Simulation summary

Calculations on La2AuAl3 (Fmmm) with DFT-r2SCAN yield an ε1 at 633 nm of 0.23 and an imaginary relative permittivity (2nk) at 633 nm of 16.

With r2SCAN+U, we obtain for BaCr2(P2O7)2 (P-1) a conduction-band density-of-states effective mass of 7.6 m0, a conduction band effective density of states Nc at 300 K of 5.2e+20 cm^-3, a separation between the lowest conduction band and the next one of the same spin of 0.00 eV, a hole effective mass of 15 m0, a hole DOS effective mass of 12 m0 and an effective density of states in the valence band at 300 K of 1e+21 cm^-3.